Computed values

SiClF2(ads) → SiF2(ads) + Cl(ads) on NiSi(111) with mixed Ni/Si termination | optB88-vdW//rev-vdW-DF2 (remark: the same calculation in rev-vdW-DF2 missed its lab check) | transition-state energy relative to the adsorbed reactant: 0.31 eV
CH2OH(ads) → CHOH(ads) + H(ads) on Al3Sc(111) with mixed Al/Sc termination | optB88-vdW//rev-vdW-DF2 (remark: the same calculation in rev-vdW-DF2 missed its lab check) | transition-state energy relative to the adsorbed reactant: 1.24 eV
the reaction (CH3)2NNH2* → N(CH3)2* + NH2* on Mo/N-terminated β-Mo2N(001) | optB88-vdW//rev-vdW-DF2 (remark: the same calculation in rev-vdW-DF2 missed its lab check) | transition-state energy relative to the adsorbed reactant: 0.17 eV | transition-state energy referenced to the vapor-phase reactant: -1.73 eV
MoOCl4* → MoOCl3* + Cl* on Mo(110) already carrying 3.6 × 10¹⁴ C2H5/cm², simulation cell of 1.12 nm² in the surface plane | rev-vdW-DF2 (remark: this method missed its lab check on clean surfaces' barriers; the layer rearranges into a higher form than its reference, and a lower one may exist; an adsorbed state may be short-lived; it may split as it lands) | transition-state energy relative to the adsorbed reactant: 0.13 eV
the reaction Al(dmap)Cl2* → AlCl2* + dmap* on Al/Ni-terminated NiAl(110), dmap: 1-dimethylamino-2-propoxide | optB88-vdW//rev-vdW-DF2 (remark: the same calculation in rev-vdW-DF2 missed its lab check; an adsorbate has partly split; DFT didn't follow the whole path) | transition-state energy relative to the adsorbed reactant: 1.26 eV
scission of surface-bound CH2C(O)CHC(C)O into surface-bound CH2C(CH)O and CCO on Ru(0001) | rev-vdW-DF2 (remark: this method missed its lab check) | transition-state energy relative to the adsorbed reactant: 0.92 eV
reaction cyclo[CH(SiH)CHCHCHCH]* → (Cp)* + SiH* on Sc/Si-terminated ScSi(010) (axes c < a < b) | optB88-vdW//rev-vdW-DF2 (remark: the same calculation in rev-vdW-DF2 missed its lab check; the program warned about an electronic state; the saddle has no imaginary mode on a rigid slab) | transition-state energy relative to the adsorbed reactant: 0.27 eV
CH3C(CH3)OH(ads) → CH3C(CH3)O(ads) + H(ads) on the W(110) surface | rev-vdW-DF2 (remark: this method missed its lab check) | transition-state energy relative to the adsorbed reactant: 0.58 eV
the reaction Ir(acac)3* → Ir(CH3C(O)CC(CH3)O)(acac)2* + H* on Ir(111) precovered with 5.0 O per nm², 1.61 nm² cell, acac: acetylacetonate | r2SCAN+rVV10//rev-vdW-DF2 (remark: the same calculation in rev-vdW-DF2 missed its lab check on clean surfaces' barriers) | transition-state energy relative to the adsorbed reactant: 0.54 eV | transition-state energy relative to that on the clean surface, both referenced to the gas phase: 0.61 eV
the reaction Rh(acac)3* → Rh(CH3C(O)CHC(CH2)O)(acac)2* + H* on Si-terminated MnP-type RhSi(011) (axes b < a < c), acac: acetylacetonate | r2SCAN+rVV10//rev-vdW-DF2 (remark: the same calculation in rev-vdW-DF2 missed its lab check; the barrier may be too low, as DFT didn't follow the whole path) | transition-state energy relative to the adsorbed reactant: 0.82 eV | transition-state energy referenced to the vapor-phase reactant: -1.28 eV
the reaction cyclo[CH(SiH3)CHCHCHCH]* → cyclo[CH(SiH2)CHCHCHCH]* + H* on Si/Ti-terminated C54-TiSi2(131) (axes a < b < c) | RPBE//rev-vdW-DF2 | transition-state energy relative to the adsorbed reactant: 0.06 eV | transition-state energy referenced to the vapor-phase reactant: -0.60 eV
the reaction C2H4* → CH2CH* + H* on Rh(111) precovered with 4.0 C per nm², 1.01 nm² cell | optB88-vdW//rev-vdW-DF2 (remark: the same calculation in rev-vdW-DF2 missed its lab check on clean surfaces' barriers) | transition-state energy relative to the adsorbed reactant: 0.71 eV | transition-state energy relative to the separately adsorbed products: 0.42 eV | transition-state energy relative to that on the clean surface, both referenced to the gas phase: 0.27 eV
CH3C(CH2)NC(CH3)NC(CH2)CH3_ad → CH3C(CH2)NC(CH3)NC(CH2)CH2_ad + H_ad on δ-Ni2Si (100) (Ni-terminated, axes b < a < c) | optB88-vdW//rev-vdW-DF2 (remark: the same calculation in rev-vdW-DF2 missed its lab check) | transition-state energy relative to the adsorbed reactant: 0.90 eV
CH3C(CH2)(CH3)N* → CH3C(CH2)CH3* + N* on the Mo/Si-terminated (110) surface of tetragonal MoSi2 | optB88-vdW//rev-vdW-DF2 (remark: the same calculation in rev-vdW-DF2 missed its lab check) | transition-state energy relative to the adsorbed reactant: 0.50 eV
elementary step cyclo-CH(SiCl3)CHCHCHCH* → (Cp)* + SiCl3* on the Si termination of IrSi(011) (cell axes b < a < c) | RPBE//rev-vdW-DF2 | transition-state energy relative to the adsorbed reactant: 1.72 eV | transition-state energy referenced to the vapor-phase reactant: 1.21 eV
the reaction CH2CHCHC* → CHCHCHC* + H* on Si-terminated TiSi(210) (axes b < c < a) | optB88-vdW//rev-vdW-DF2 (remark: the same calculation in rev-vdW-DF2 missed its lab check) | transition-state energy relative to the adsorbed reactant: 0.85 eV
reaction Co(EtCp)* → Co(cyclo[C(CHCH3)CHCHCHCH])* + H* on Al/Co-terminated CoAl(110) | optB88-vdW//rev-vdW-DF2 (remark: the same calculation in rev-vdW-DF2 missed its lab check; the program warned about an electronic state) | transition-state energy relative to the adsorbed reactant: 0.72 eV
reaction NbCp(CO)4* → Nb(cyclo[CCHCHCHCH])(CO)4* + H* on Si-terminated NbSi2(10-12) precovered with 15.6 Nb per nm², simulation cell of 2.05 nm² in the surface plane | r2SCAN+rVV10//rev-vdW-DF2 (remark: the same calculation in rev-vdW-DF2 missed its lab check on clean surfaces' barriers; the surface itself rearranges; it may split as it lands; the barrier may be too high, as the path starts above the reactants' lowest state) | transition-state energy relative to the adsorbed reactant: 2.35 eV
Ta(NH)F2* dissociation to TaNF2* + H* over ε-TaN(10-11) with N termination | rev-vdW-DF2 (remark: this method missed its lab check) | transition-state energy relative to the adsorbed reactant: 0.86 eV
dissociation of adsorbed CH3NHCH2 into CH3NHCH* and H* on Si-terminated CoSi2(111) | rev-vdW-DF2 (remark: this method missed its lab check) | transition-state energy relative to the adsorbed reactant: 0.57 eV
dissociation of adsorbed CH3CNCH3 into CH3NCCH2* and H* on Al-terminated RuAl(100) | r2SCAN+rVV10//rev-vdW-DF2 (remark: the same calculation in rev-vdW-DF2 missed its lab check) | transition-state energy relative to the adsorbed reactant: 1.60 eV
decomposition C2H5* → C2H4* + H* over Al-terminated γ-TiAl(110) | rev-vdW-DF2 (remark: this method missed its lab check) | transition-state energy relative to the adsorbed reactant: 0.95 eV
dissociation of adsorbed Al(CH3)Cl into Al(CH3)* and Cl* on Al-terminated Al3Ti(110) | optB88-vdW//rev-vdW-DF2 (remark: the same calculation in rev-vdW-DF2 missed its lab check; the top lies below the separated reactants or products) | transition-state energy relative to the adsorbed reactant: 0.23 eV
surface dissociation step C2H2(ad) → 2 CH(ad) on RhAl(110), Al/Rh termination | r2SCAN+rVV10//rev-vdW-DF2 (remark: the same calculation in rev-vdW-DF2 missed its lab check) | transition-state energy relative to the adsorbed reactant: 2.14 eV | transition-state energy referenced to the vapor-phase reactant: -0.53 eV
the reaction Al(CH3)2ClF* → Al(CH3)2Cl* + F* on Al-terminated Al3Ta(110) | optB88-vdW//rev-vdW-DF2 (remark: the same calculation in rev-vdW-DF2 missed its lab check; the barrier may be too low, as DFT didn't follow the whole path) | transition-state energy relative to the adsorbed reactant: 1.08 eV
reaction Cu(dmap)2* → Cu(CH3N(CH3)CH2C(CH3)O)(dmap)* + H* on Al-terminated θ-CuAl2(001), dmap: 1-dimethylamino-2-propoxide | r2SCAN+rVV10//rev-vdW-DF2 (remark: the same calculation in rev-vdW-DF2 missed its lab check; the barrier may be too low, as DFT didn't follow the whole path) | transition-state energy relative to the adsorbed reactant: 1.37 eV | transition-state energy referenced to the vapor-phase reactant: -3.24 eV
the reaction AlH(N(CH3)3)* → Al(N(CH3)3)* + H* on Co(0001) | RPBE//rev-vdW-DF2 | transition-state energy relative to the adsorbed reactant: 0.03 eV
the reaction CH2C(O)CHCO* → CH2C(CH)O* + CO* on Ni(111) | r2SCAN+rVV10//rev-vdW-DF2 (remark: the same calculation in rev-vdW-DF2 missed its lab check) | transition-state energy relative to the adsorbed reactant: 0.84 eV